Computed values

Task: estimate the GFN1-xTB (tight binding) result for GaAl2P3 (P3m1) (+1.6% uniaxial strain along [0001]).
Answer: lowest Γ-point phonon frequency excluding acoustic modes (imaginary reported as negative) 74.78 cm^-1

Task: estimate the BEEF-vdW result for Na3Ba3As2Bi (P-62m).
Answer: lowest Γ-point phonon frequency excluding acoustic modes (imaginary reported as negative) 52.31 cm^-1